Task: estimate the r²SCAN+rVV10//rev-vdW-DF2 result for the Ir(CH₂CH)(C₂H₄)* fragmentation step giving Ir(CH₂CH)* + C₂H₄* on an Ir(100) slab (remark: the same calculation in rev-vdW-DF2 missed its lab check; the saddle is mainly another motion than the bond's breaking).
Answer: forward barrier E_a,fwd, referenced to the adsorbed reactant 0.63 eV

Task: estimate the RPBE//rev-vdW-DF2 result for N₂H₄(ad) → 2 NH₂(ad) on Mo(110) (CO precoverage: 12.5 nm⁻²) (1.12 nm² cell) (remark: the reactant is unbound in this method, so this means little).
Answer: forward barrier E_a,fwd, referenced to the adsorbed reactant 1.30 eV

Q: What does r²SCAN+rVV10//rev-vdW-DF2 give for CH₂NH(ads) → CH₂(ads) + NH(ads) on mixed-terminated (Co/Si) CoSi₂(110) (remark: the same calculation in rev-vdW-DF2 missed its lab check)?
A: The forward barrier E_a,fwd, referenced to the adsorbed reactant is 0.78 eV and the E_a,app (from the gas-phase reactant) is -1.38 eV.

Task: estimate the r²SCAN+rVV10//rev-vdW-DF2 result for the Si₃H₈* → SiH₃SiH₂SiH₂* + H* step on Si-terminated TaSi₂(101̄2) at a CH₃O precoverage of 7.9 nm⁻² (1.53 nm² cell) (remark: the same calculation in rev-vdW-DF2 missed its lab check on clean surfaces' barriers; the surface itself rearranges; the layer rearranges into a lower form than its reference; an adsorbed state may be short-lived; it may split as it lands; the layer has a lower arrangement that the search missed; counts from the reactant's rearranged layer; the top may be too high, as its layer is in a higher form than the reactant's; the search may have missed a lower arrangement of the layer; may include a further rebuilding of the surface; getting through the layer probably has a higher barrier).
Answer: forward barrier E_a,fwd, referenced to the adsorbed reactant 0.98 eV

Q: What does optB88-vdW//rev-vdW-DF2 give for HCHO* → HCO* + H* on Ru(0001) precovered with 1.3 cod nm⁻² (1.59 nm² cell, cod: 1,5-cyclooctadiene) (remark: the same calculation in rev-vdW-DF2 missed its lab check on clean surfaces' barriers)?
A: The forward barrier E_a,fwd, referenced to the adsorbed reactant is 0.40 eV and the reverse barrier referenced to the products adsorbed separately is 0.69 eV.

Task: estimate the optB88-vdW//rev-vdW-DF2 result for the reaction RhO(EtCp)* → Rh(EtCp)* + O* on Rh(100) (remark: the same calculation in rev-vdW-DF2 missed its lab check; a bond is so stretched that an adsorbate may be little more than its pieces).
Answer: forward barrier E_a,fwd, referenced to the adsorbed reactant 0.36 eV

Task: estimate the r²SCAN+rVV10//rev-vdW-DF2 result for the reaction CH3NH* → CH3* + NH* on Al/Cu-terminated η2-CuAl(001) (axes b < c < a) (remark: the same calculation in rev-vdW-DF2 missed its lab check).
Answer: forward barrier E_a,fwd, referenced to the adsorbed reactant 2.39 eV

Task: estimate the optB88-vdW//rev-vdW-DF2 result for the reaction NiCp(NO)* → Ni(cyclo[CCHCHCHCH])(NO)* + H* on Al/Ni-terminated NiAl(110) precovered with 4.3 C2H5 per nm² (0.94 nm² cell) (remark: the same calculation in rev-vdW-DF2 missed its lab check on clean surfaces' barriers; the layer rearranges into a higher form than its reference, and a lower one may exist; the barrier may be too high, as the path starts above the reactants' lowest state).
Answer: forward barrier E_a,fwd, referenced to the adsorbed reactant 1.93 eV

Q: What does optB88-vdW//rev-vdW-DF2 give for the reaction C2H2* → 2 CH* on Al-terminated θ-CuAl2(001) precovered with 5.5 N per nm² (1.46 nm² cell) (remark: the same calculation in rev-vdW-DF2 missed its lab check on clean surfaces' barriers; the surface itself rearranges; the layer rearranges into a higher form than its reference, and a lower one may exist; an adsorbed state may be short-lived; the barrier may be too high, as the path starts above the reactants' lowest state)?
A: The forward barrier E_a,fwd, referenced to the adsorbed reactant is 1.07 eV.

Q: What does RPBE//rev-vdW-DF2 give for SiFI₃(ads) → SiI₃(ads) + F(ads) on tetragonal MoSi₂(110) (Mo/Si termination) (remark: the saddle has no imaginary mode on a rigid slab; it probably has a faster way to split; an earlier saddle may be higher)?
A: The forward barrier E_a,fwd, referenced to the adsorbed reactant is 0.72 eV and the E_a,app (from the gas-phase reactant) is -0.74 eV.

Task: estimate the rev-vdW-DF2 result for the reaction CH3C(CH2)O* → CH2C(CH2)O* + H* on Pt(111) (remark: this method missed its lab check).
Answer: forward barrier E_a,fwd, referenced to the adsorbed reactant 0.73 eV

Q: What does optB88-vdW//rev-vdW-DF2 give for bond scission in adsorbed C₂H₆ to give 2 CH₃* on the Al/Ru-terminated surface of RuAl(110) (remark: the same calculation in rev-vdW-DF2 missed its lab check; only an estimate, as no saddle converged)?
A: The forward barrier E_a,fwd, referenced to the adsorbed reactant is 2.38 eV and the E_a,app (from the gas-phase reactant) is 1.98 eV.